## K₂VCl₃F in Immm, S_Cl (next to 1 V), sublattice concentration 1/15
r²SCAN+D3(BJ)-ATM results
remark: not the ground state
net spin moment of the cell: 14 μB
largest spin moment on one atom: 2.376 μB

## H2MnAsO5 in C2/c, neutral As-on-Mn antisite, 36-atom cell
r2SCAN meta-GGA results
remark: not the ground state
net spin moment of the cell: 12 μB
largest spin moment on one atom: 3.436 μB